First-principles data

Q: What does r2SCAN meta-GGA give for Mg2Ir5GaB2 (P4/mbm)?
A: The volume is 12.9 Å³ per atom.

Q: What does isotropic Eliashberg theory in r²SCAN give for CaGaSi (No. 187)?
A: The superconducting temperature by isotropic Eliashberg theory in r2SCAN is 7.6 K.

Q: What does r²SCAN with independent particles and HSE06's gap, at long wavelengths give for K2CdO2 (Pbcn)?
A: The long-wave birefringence by independent particles is 0.121 and the long-wave refractive index by independent particles is 1.81.

Q: What does r2SCAN meta-GGA give for Au6CaGe2 (No. 123)?
A: The calculated band gap is 0.00 eV.

Task: estimate the r2SCAN meta-GGA result for AuBa2CdPb6 (No. 38).
Answer: volume 32.8 Å³ per atom

Task: estimate the r2SCAN meta-GGA result for Ga2Si2O7 (P-1).
Answer: volume 11.0 Å³ per atom

Q: What does PBEsol, Reuss's bound at 300 K give for B4C4PrTh (No. 83)?
A: The Reuss bulk modulus at 300 K by PBEsol is 173 GPa.

Q: What does r²SCAN+D4 give for Cl3RhTe6 (No. 167)?
A: The distance from the holes' edge to the other spin's is 0.00 eV.

Task: estimate the HSE06 hybrid DFT result for lithium indium ditelluride (No. 156).
Answer: calculated least direct gap 1.57 eV
In experiments on LiInTe2 (chalcopyrite, I-42d), the band gap is 1.46 eV.

Task: estimate the PBEsol, of the electrons alone, at long wavelengths result for SSb2Se2 (No. 11).
Answer: refractive index 4.209 and birefringence 0.858

Task: estimate the r2SCAN meta-GGA result for Be3Ni4 (No. 123).
Answer: density 6.63 g/cm³, energy above competing phases 136 meV/atom, cohesive energy 4.55 eV/atom and states at Fermi level 0.39 per eV per atom

Q: What does HSE06 hybrid DFT give for AuKSe (No. 63)?
A: The calculated least direct gap is 3.08 eV and the calculated band gap with spin-orbit coupling is 2.62 eV.

Q: What does HSE06 hybrid DFT give for As2Ga2K2O7 (No. 164)?
A: The calculated least direct gap is 5.61 eV.

Task: estimate the HSE06 hybrid DFT result for Li2MgSnTe4 (I-4).
Answer: calculated band gap 1.98 eV

Task: estimate the r2SCAN meta-GGA result for Cu8Li15Sn6 (No. 147).
Answer: energy above competing phases 53 meV/atom and states at Fermi level 0.27 per eV per atom

Q: What does r2SCAN meta-GGA give for Dy2Hg2Sn (No. 71)?
A: The density is 10.95 g/cm³ and the states at Fermi level is 0.676 per eV per atom.

Q: What does derived from harmonic phonons (r²SCAN+U, with PBEsol+U's Born charges) give for Li3O12P3V2 (No. 148)?
A: The harmonic heat capacity per volume at 298 K by r2SCAN+U is 2.39 MJ/(m³·K).

Task: estimate the an independent-particle absorption spectrum (r²SCAN, shifted to HSE06's gap) result for NaNbO2 (P63/mmc).
Answer: electronic permittivity by independent particles 7.30, long-wave birefringence by independent particles 0.944, long-wave refractive index by independent particles 2.70 and calculated height of the onset of absorption above the band gap 0.14 eV

Q: What does r²SCAN+D4 give for NPtY (No. 216)?
A: The formation energy is -0.56 eV per atom.

Task: estimate the r2SCAN meta-GGA result for Li2NiSn2 (No. 139).
Answer: lowest plasma frequency of any direction 3.68 eV, highest plasma frequency of any direction 5.24 eV, root-mean-square Fermi velocity 6.80 10⁵ m/s, resistivity times mean free path 16.8 10⁻¹⁶ Ω m², resistivity times mean free path, along the best axis 14.1 10⁻¹⁶ Ω m² and resistivity times mean free path, along the worst axis 26.9 10⁻¹⁶ Ω m²

Task: estimate the GGA-PBE result for Bi3HgRh2 (No. 42).
Answer: density 12.67 g/cm³, energy above competing phases 74 meV/atom, cohesive energy 3.27 eV/atom and states at Fermi level 0.52 per eV per atom

Q: What does r2SCAN meta-GGA give for CsCuHfS3 (No. 63)?
A: The electronic permittivity is 6.36, the lowest optical vibration at Γ is 46 cm⁻¹ and the highest vibration at Γ, with the longitudinal shift is 346 cm⁻¹.

Q: What does HSE06 hybrid DFT give for TlCuO (Cmcm)?
A: The calculated least direct gap is 1.28 eV, the density is 7.65 g/cm³ and the energy above competing phases is 54 meV/atom.

Task: estimate the r2SCAN meta-GGA result for Ag2SiAs2 (I-42d).
Answer: magnetic moment 0.00 μB per atom